Computed values

* Li2SnN2 (P-3m1, trigonal), shear strain of +1.12% between the [0001] and [1-100] directions: MACE-MPA-0 (machine-learned potential) ΔE vs. the undeformed cell 0.294 meV per atom, σ_shear 0.816 GPa
* ZnBi2Te4, atomically thin sheet, both in-plane lattice constants changed by +3.6%: revPBE ΔE vs. the undeformed cell 14.65 meV per atom, avg. in-plane σ2D (tension > 0) 2.742 N/m
* ordered Cd0.5Zn0.5S (P-4m2, tetragonal), (001) biaxial strain, ε∥ = -4.5%, ε⊥ = 0: PET-MAD-S 1.6 (machine-learned potential) ΔE vs. the undeformed cell 43.29 meV per atom, average in-plane stress (tensile positive) -7.622 GPa
* MnRh (Pm-3m, cubic), under biaxial strain of -1% in the (001) plane: MACE-MPA-0 (machine-learned potential) ΔE vs. the undeformed cell 1.897 meV per atom, average in-plane stress (tensile positive) -2.111 GPa
* Fe2CoNi (P4mm, tetragonal), ε_[100] = -0.75%, uniaxial: PBEsol (remark: doubtful) ΔE vs. the undeformed cell 0.339 meV per atom
* InLiO (P4/mmm, tetragonal), under biaxial strain of +1% in the (001) plane: MACE-MPA-0 (machine-learned potential) ΔE vs. the undeformed cell 1.107 meV per atom, average in-plane stress (tensile positive) 1.268 GPa
* CaMgCl4 (C2/m, monoclinic), ε_[010] = +2%, uniaxial: PBE+D3 ΔE vs. the undeformed cell 1.363 meV per atom, applied uniaxial stress (σ > 0 for tension) 0.866 GPa
* InGa2As2Sb (Imm2, orthorhombic), (001) biaxial strain, ε∥ = +2%, ε⊥ = 0: r²SCAN ΔE vs. the undeformed cell 8.376 meV per atom, average in-plane stress (tensile positive) 2.426 GPa
* ordered Mg0.5Zn0.5O (P-6m2, hexagonal), under biaxial strain of -1% in the (10-10) plane: rigid-ion Morse (force field) ΔE vs. the undeformed cell 1.087 meV per atom, average in-plane stress (tensile positive) -1.602 GPa
* hcp elemental thallium, (0001) biaxial strain, ε∥ = +1%, ε⊥ = 0: PET-OMAD-S (machine-learned potential) ΔE vs. the undeformed cell 1.285 meV per atom, average in-plane stress (tensile positive) 0.701 GPa
* TiCrCo2Sb2 (R3m), +1.5% uniaxial strain along [11-20], other dimensions held: SevenNet-0 (machine-learned potential) ΔE vs. the undeformed cell 1.780 meV per atom, applied uniaxial stress (σ > 0 for tension) 2.281 GPa
* HfZr3O8 (C2/m), -1.5% uniaxial strain along [010]: PBEsol ΔE vs. the undeformed cell 3.411 meV per atom, applied uniaxial stress (σ > 0 for tension) -5.645 GPa